When the etch step (*N)SiF3 + PF5(g) → *N(PF4) + SiF4(g) (PF5 breaking the last Si-N back bond; once the site has reacted with 2 HF; the site also has a dative bond) on beta-Si₃N₄ (0001) surface bearing 6.0 NH₂ and 6.0 NH per nm² (surface unit cell of 1.50 nm²) is calculated with ωB97M-V//r2SCAN+rVV10 (remark: not checked against measurements; other bonds change too; the reference surface relaxed to a lower form), the reaction energy at infinite separation of both reactants and products is -0.11 eV.
We ran HSE06 ΔSCF on r2SCAN geometries on a C–Ga defect pair (C(O)–Gaᵢ) in β-Ga₂O₃ in C2/m (charge +3, on the Ga site with 4 O at 1.84 to 1.87 Å and the O site with 3 Ga at 1.84 to 1.94 Å, atom: O with 1 C at 1.56 Å and 3 Ga at 1.98 to 2.17 Å, 1.6 Å from the defect) (remark: such values missed their lab check) and found that its O 1s core-level shift relative to the same site in the perfect crystal is 2.69 eV and its O 1s core-level shift with respect to the site-averaged pristine bulk value is 2.82 eV.
When decomposition of adsorbed Co(CO)(NO) to adsorbed Co(CO) and adsorbed NO on the Co(0001) surface is calculated with RPBE//rev-vdW-DF2 (remark: this method puts whole depositions too far uphill; a ligand is bound by another atom than usual), the ΔEr (each adsorbed species calculated separately) is -0.01 eV.
When an In atom (with a share of the trapped electrons; neighbours O at 2.16, 2.19, 2.35 and 2.44 Å; nearest metal In at 2.97 Å; 4.5 Å from the defect) at interstitial H (charge -1; as a hydroxyl; nearest metals Zn at 2.5 Å, In at 2.7 Å, Zn at 2.7 Å, Ga at 3.0 Å and Zn at 3.2 Å) in InGaZnO₄ in a low-density amorphous state at 5.24 g/cm³ is calculated with LAK on r2SCAN geometries (remark: such values missed their lab check, which had only other elements; a learned potential made the glass; metals trap two of the electrons, and in HSE06 such forms are almost never as stable as charge +1; includes a lasting rearrangement of the glass), the ¹¹⁵In quadrupolar coupling constant C_Q is -258 MHz and the asymmetry parameter of the nuclear quadrupole interaction is 0.64.
We ran rev-vdW-DF2 on the reaction Ru(chd)(CO)3* + O* → Ru(cyclo[CH2CHCHCHCHCH])(CO)3* + OH* on Ru(0001) (chd: 1,3-cyclohexadiene) (remark: this method missed its lab check) and found that its reaction barrier referenced to the separately adsorbed reactants is 1.74 eV.
We ran r2SCAN+rVV10//rev-vdW-DF2 on the reaction Al(CH₃)₃Cl* + TaCl₄* → Al(CH₃)₂Cl* + Ta(CH₃)Cl₄* on the Al-terminated Al₃Ta(110) surface (remark: this method puts whole depositions too far uphill; the program warned about an electronic state) and found that its ΔEr (each adsorbed species calculated separately) is -0.04 eV.
When electron-impact cracking of SiO(OH) gas to Si(OH)⁺ + O + 2e⁻ is calculated with PBE0-D3(BJ)//ωB97X-D3(BJ) (remark: not checked against measurements), the thermochemical threshold Eth(0 K) is 12.36 eV.
We ran CCSD(T)//ωB97X-D3(BJ) on the gas-phase dissociative electron attachment e⁻ + n-C6H14 → CH3CH2CHCH2CH2CH3⁻ + H (parent molecule: hexane) (remark: not checked against measurements) and found that its thermochemical threshold Eth(0 K) is 4.15 eV.
When the reaction 2 Rh(CH2CHCH2)(CO)2(g) + 5 Al(CH3)3(g) → Rh2Al5(s) + 21/2 C2H2(g) + 4 CO(g) + 17 H2(g) is calculated with rev-vdW-DF2 (remark: this method missed its lab check, putting depositions too far uphill), the electronic energy change of the reaction, ΔE is 27.79 eV, the ΔG at 200 °C with each gas at 1 bar is 10.29 eV, the ΔG at 300 °C with each gas at 1 bar is 7.40 eV and the ΔG at 400 °C with each gas at 1 bar is 4.47 eV.
When the reaction In* + 3 F* + 2 SiCl4(g) → In vacancy + InFCl2(g) + 2 SiFCl3(g) at a top In atom (originally bonded to 6 F) on (01-12) InF₃ surface (surface unit cell of 1.17 nm²) is calculated with rev-vdW-DF2//r2SCAN+rVV10 (remark: r2SCAN+rVV10 missed its lab check on which materials etch), the overall reaction energy per removed atom is 2.13 eV.
When a C atom (bonded to H, O and 2 C) of intact adsorbed AlMe2(OiPr) on CoSi₂(111) (bare, Si-Co-Si termination) (coverage 0.91 × 10¹⁴ cm⁻²) is calculated with r2SCAN ΔSCF on r2SCAN+rVV10 geometries (remark: its lab check passed, but had no case like this; at best metastable, as a reacted form is lower), the BE(C 1s) relative to the Fermi edge with single-line experimental calibration is 286.09 eV.
When MeOH adsorbed on TiN(111), with a full layer of NH in the places of the next N (undissociated, 1.08 molecules/nm²) is calculated with r2SCAN+rVV10 (remark: an idealized termination), the closest H···N hydrogen-bonding contact, adsorbate O-H as donor is 2.30 Å, the largest change in oxygen-hydrogen bond length on adsorption is 0.011 Å, the largest change in carbon-oxygen bond length on adsorption is -0.006 Å and the largest change in carbon-hydrogen bond length on adsorption is 0.004 Å.
When bis(ethylcyclopentadienyl)ruthenium adsorbed on a full inhibitor layer of butyl(dimethylamino)dimethylsilane (bound by SiMe2(nBu)(NMe2) + H* → SiC6H15* + C2H7N; 2.1 per nm²) on amorphous SiO₂ with 4.1×10¹⁴ OH/cm² (supercell area 1.45 nm², p_gas = 10 Pa) is calculated with transition-state theory on ωB97M-V//r2SCAN+rVV10 (remark: not checked against measurements; one patch of a glass that a learned potential made; the slab has a lower form; with estimated vibrations), the log10 of the equilibrium site occupancy (fraction of sites) by the intact molecule at 250 °C, neglecting reactions is -6.9.
When a complex of added H and an O dangling bond (two Hf nearest neighbors) in the vicinity of the a-HfO₂/single-layer WSe₂ interface (within non-crystalline HfO₂, 1.6 Å from interface no. 1) is calculated with HSE06+D3(BJ) (remark: one site in one model), the total spin magnetisation in charge state 0 is 0.00 μB.
When a Ti substitutional on Hf (Ti(Hf)) in ordered Hf₀.₅Zr₀.₅O₂ in Pc (polar orthorhombic phase, Hf and Zr in alternate (001) planes, charge -2, spin 1, about C1 symmetry, nucleus: O with 2 Zr at 2.11 to 2.18 Å, 1 Hf at 2.18 Å and 1 Ti at 2.19 Å, 2.19 Å from the atom with the most spin) is calculated with r2SCAN on HSE06 geometries, the ¹⁷O quadrupolar coupling constant CQ is -1.11 MHz and the net unpaired spin inside the atomic Voronoi polyhedron is 0.028 electrons.
When gaseous NbCl4 (name: niobium tetrachloride) is calculated with ωB97M-V//ωB97X-D3(BJ), the positive-ion energy change on relaxing from the neutral's geometry is -0.29 eV and the energy change on structural relaxation of the anion after vertical electron attachment is -0.45 eV.
When the C40 TaSi2(0001) / 7 atomic planes of Ta-terminated rock-salt TaN(111) / C40 TaSi2(0001) junction (bottom/middle/top, surface cell ratio 3:7:3, ε_max = 0.4%, in-plane rotation of close-packed rows between adjacent crystals 17° (lower interface), 17° (upper interface)) is calculated with PBEsol+SOC + Landauer transport (remark: the same calculation in r2SCAN missed its lab check on sharp joins of pure metals; an idealized interface), the RA is 4.79 fΩ m², the average reflection probability R is 61.9 % and the conductance per area from the Landauer formula is 0.1293 ×10¹⁵ S/m².
When ZrO₂:(Al,Ta) in the polar Pca2₁ phase, on 3.12% and 3.12% of cation sites respectively (zero stress, single Zr₃₀AlTaO₆₄ SQS, homogeneous polarization switching via Pbcm, O ions crossing the cation planes) is calculated with DFT (LDA) (remark: not checked against measurements), the ferroelectric switching barrier is 127.0 meV per formula unit, the energy of the polarization-reversed state with respect to the starting state, for a fixed dopant arrangement is -1.7 meV per formula unit and the Ps = ΔP/2 along the c axis is 69.0 μC/cm².
When gaseous CH3CCH2 is calculated with ωB97M-V//ωB97X-D3(BJ) (remark: not checked against measurements), the adiabatic electron affinity (AEA) is 0.65 eV.
When the gas-phase reaction Rh(Me-amd)(cod) + NH3 → Rh(NH2)(cod) + HMe-amd (Me-amd: N,N'-dimethylacetamidinato, cod: 1,5-cyclooctadiene) is calculated with transition-state theory on ωB97M(2)//PBE0-D3(BJ) (remark: not checked against measurements; the saddle lies below the separated products; the reactants first form a complex; the barrier from the reactants' complex may be much higher), the log10 of the effective first-order rate constant in s⁻¹ for 100 Pa of coreactant at 200 °C is -7.6, the log10 of the effective first-order rate constant in s⁻¹ for 100 Pa of coreactant at 300 °C is -4.6 and the log10 of the effective first-order rate constant in s⁻¹ for 100 Pa of coreactant at 400 °C is -2.5.
We ran harmonic transition-state theory on RPBE//rev-vdW-DF2 on I atom transfer from adsorbed SiBrI₃ to the Si-terminated TaSi₂(10-12) surface, leaving SiBrI₂* (remark: the surface itself rearranges) and found that its log10 of the backward rate constant in site⁻¹ s⁻¹ at 300 °C and unit coverages is 1.0.
We ran r2SCAN+rVV10 on the reaction HfCp2Me2 → Hf(C5H5)2Me* + Me* (HfCp2Me2 = bis(cyclopentadienyl)dimethylhafnium) on amorphous Al₂O₃ with 7.2×10¹⁴ OH/cm² (1.11 nm² surface unit cell) (remark: one patch of a glass that a learned potential made; other bonds change too; the slab has a lower form) and found that its atoms-in-molecules (AIM) charge of the reacting Al atom at the transition state is 2.56 e, its atoms-in-molecules (AIM) charge of the reacting O atom at the transition state is -1.38 e, its atoms-in-molecules (AIM) charge of the reacting Hf atom at the transition state is 2.20 e and its atoms-in-molecules (AIM) charge of the reacting C atom at the transition state is -0.67 e.
When the reaction Ga* + 3 F* + 2 SiCl4(g) → Ga vacancy + GaFCl2(g) + 2 SiFCl3(g) at a top Ga atom (originally bonded to 5 F) on amorphous-state GaF₃ (surface unit cell of 1.39 nm²) is calculated with RPBE//r2SCAN+rVV10 (remark: r2SCAN+rVV10 missed its lab check on which materials etch; one site of one small amorphous model), the overall reaction energy per removed atom is 0.01 eV.
When Ge substituting for In at the (110) antiphase boundary in InAs in F-43m (after a lateral shift from the ideal structure, charge state +1) is calculated with DFT-r2SCAN, the Bader charge of Ge at the site nearest the fault plane is 0.28 e, the nearest-neighbour distance of Ge at the site closest to the fault plane is 2.48 Å, the QTAIM charge of Ge at a site remote from the fault is 0.54 e and the shortest bond length of Ge in the bulk-like region away from the fault is 2.486 Å.